rhombohedral Cs3Na3CdCl8 (R-3m, no. 166) by r2SCAN+rVV10 -> hole effective mass in the ab plane 6.6 m_e, hole eff. mass (c direction) 42 m_e